{"formula": "tetragonal ordered Zr0.5Hf0.5O2", "sg": "No. 119", "xc": "MACE-MPA-0+D3(BJ) (machine-learned potential)", "cell volume per atom [Å^3/atom]": 14.4}